formula, symmetry, theory, result
Ba2K2Te3, "P4/nmm, No. 129", r2SCAN+rVV10, shear modulus 14 GPa; Young's modulus 35 GPa
Cd2Sr3As2S2, "R-3m, No. 166", r2SCAN+rVV10, formation energy -1.53 eV/atom
Zn2AgLi3Ge2O8, "P222, No. 16", r²SCAN, volume 11.6 Å³/atom
HfZnSr2O5, "Ima2, No. 46", r²SCAN, magnetic moment 0.00 μB/atom